Relaxed structures from a DFT study of CH2CHCH2 adsorbed on Co/Si-terminated CoSi(100) precovered with 8.5 SiCl per nm²

They can include metastable forms and reference structures, such as a clean host or a free molecule. Learned potentials proposed many of the starting structures, and made any amorphous part.

A slab (C3Cl10Co48H5Si58), relaxed in rev-vdW-DF2 with the first 48 atoms held:
124
Lattice="12.4992 0 0 -3.1248 9.3744 0 0 0 27.5" pbc="T T F"
Co 0 2.219 6
Co 6.25 2.219 6
Co 3.125 5.344 6
Co 9.374 5.344 6
Co 0 8.469 6
Co 6.25 8.469 6
Si 0.983 0 6.055
Si 7.232 0 6.055
Si 4.107 3.125 6.055
Si 10.357 3.125 6.055
Si 0.983 6.25 6.055
Si 7.232 6.25 6.055
Si 4.687 0.58 6.874
Si 10.937 0.58 6.874
Co 2.468 1.562 6.929
Co 8.718 1.562 6.929
Si 1.562 3.704 6.874
Si 7.812 3.704 6.874
Co -0.657 4.687 6.929
Co 5.593 4.687 6.929
Si -1.562 6.829 6.874
Si 4.687 6.829 6.874
Co 2.468 7.812 6.929
Co 8.718 7.812 6.929
Co 4.687 2.468 8.21
Co 10.937 2.468 8.21
Co 1.562 5.593 8.21
Co 7.812 5.593 8.21
Co -1.562 8.718 8.21
Co 4.687 8.718 8.21
Si 0.58 1.562 8.264
Si 6.829 1.562 8.264
Si 3.704 4.687 8.264
Si 9.954 4.687 8.264
Si 0.58 7.812 8.264
Si 6.829 7.812 8.264
Co 5.344 0 9.138
Co 11.594 0 9.138
Si 3.125 0.983 9.084
Si 9.374 0.983 9.084
Co 2.219 3.125 9.138
Co 8.469 3.125 9.138
Si 0 4.107 9.084
Si 6.25 4.107 9.084
Co -0.906 6.25 9.138
Co 5.344 6.25 9.138
Si 3.125 7.232 9.084
Si 9.374 7.232 9.084
Co -0.019 2.212 10.424
Co 3.135 5.328 10.397
Co 9.383 5.346 10.431
Si 0.971 6.252 10.444
Co 0.002 8.463 10.403
Co 6.277 8.489 10.432
Si 7.247 0.021 10.501
Co 6.263 2.23 10.454
Si 4.11 3.096 10.499
Si 10.339 3.135 10.505
Si 7.252 6.277 10.505
Si -2.139 9.358 10.49
Si 4.696 0.548 11.301
Si 10.92 0.6 11.325
Si 1.565 3.657 11.277
Si 7.856 3.719 11.323
Co -0.67 4.654 11.348
Co 5.596 4.695 11.316
Si -1.569 6.784 11.341
Si 4.7 6.834 11.253
Co 2.481 7.791 11.257
Co 2.522 1.512 11.352
Co 8.72 1.577 11.428
Co 8.709 7.852 11.386
Co 1.579 5.58 12.502
Co 7.855 5.636 12.645
Co 4.782 8.643 12.621
Co -1.557 8.656 12.592
Si 0.665 1.5 12.683
Co 4.702 2.418 12.703
Co 10.934 2.475 12.689
Si 3.665 4.713 12.676
Si 6.826 1.493 12.807
Si 0.581 7.755 12.78
Si 9.956 4.691 12.93
Si 6.928 7.81 12.898
Si 6.284 4.032 13.352
Si 3.089 7.113 13.382
Co 2.272 9.199 13.41
Co 2.272 3.044 13.48
Si 0.134 4.039 13.477
Co -0.784 6.083 13.494
Co 5.278 6.178 13.512
Co 11.579 0.145 13.64
Si 3.234 0.697 13.677
Si 9.331 0.919 13.673
Co 8.325 3.128 13.692
Si 9.433 7.265 13.688
Si 11.543 2.193 14.843
Si 4.049 3.148 14.832
Si 5.114 7.79 14.996
C -0.206 6.755 15.34
H -0.168 7.848 15.367
Si 3.195 9.039 15.427
Si 1.302 2.732 15.485
Si 5.242 5.012 15.481
C -1.414 6.058 15.477
C 9.725 6.686 15.534
Si 9.34 9.261 15.637
Si 7.832 1.49 15.714
Si 7.356 3.828 15.728
H 8.944 5.927 15.66
H 0.719 6.283 15.678
Si 2.176 0.52 15.91
H -1.351 5.064 15.919
Cl 6.631 7.789 16.424
Cl 10.503 2.908 16.489
H 9.612 7.295 16.462
Cl 4.443 2.038 16.613
Cl 1.293 4.017 17.124
Cl 2.479 8.322 17.246
Cl 4.513 5.494 17.374
Cl 11.851 0.175 17.627
Cl 8.032 4.628 17.561
Cl 8.306 1.139 17.737
Cl -0.561 9.175 17.832
